Simulation summary

single layer of NbOI2-type NbOBr2, at +4% strain along the halogen-bridged axis with the other axis held, uniform polarization reversal at fixed lattice
functional: r²SCAN
remark: not checked against measurements
switching barrier: 22.99 meV per 8-atom cell